{"formula": "(C4N4S4Cl2)(PF6)", "sg": "C2/c", "xc": "r2SCAN+rVV10", "S 3p PDOS per atom integrated over occupied states": 3.5, "occupied S 3p band center relative to the valence band maximum [eV]": -4.51, "Cl 3p PDOS per atom integrated over occupied states": 4.9, "occupied Cl 3p band center relative to the valence band maximum [eV]": -3.93, "F 2p PDOS per atom integrated over occupied states": 5.6, "occupied F 2p band center relative to the valence band maximum [eV]": -5.36}
{"formula": "Ca2Pd4GeAs3", "sg": "P-4m2, No. 115", "xc": "r2SCAN", "As 4s PDOS per atom integrated over occupied states": 1.7, "centre of gravity of the occupied As 4s states with respect to the Fermi energy [eV]": -11.48, "As 4p PDOS per atom integrated over occupied states": 3.9, "centre of gravity of the occupied As 4p states with respect to the Fermi energy [eV]": -3.71}
{"formula": "Sc2Mn2Zn15", "sg": "R-3m, No. 166", "xc": "r2SCAN", "Sc 3d PDOS per atom integrated over occupied states": 2.3, "centre of gravity of the occupied Sc 3d states with respect to the Fermi energy [eV]": -1.53, "Mn 3d PDOS per atom integrated over occupied states": 5.7, "centre of gravity of the occupied Mn 3d states with respect to the Fermi energy [eV]": -3.32, "Zn 3d PDOS per atom integrated over occupied states": 10, "centre of gravity of the occupied Zn 3d states with respect to the Fermi energy [eV]": -7.80}
{"formula": "Y3Ir2PdSn3", "sg": "P-62m", "xc": "r2SCAN", "Y 4d PDOS per atom integrated over occupied states": 2.1, "centre of gravity of the occupied Y 4d states with respect to the Fermi energy [eV]": -2.63, "Ir 5d PDOS per atom integrated over occupied states": 8.2, "centre of gravity of the occupied Ir 5d states with respect to the Fermi energy [eV]": -2.41, "Pd 4d PDOS per atom integrated over occupied states": 9.3, "centre of gravity of the occupied Pd 4d states with respect to the Fermi energy [eV]": -3.81}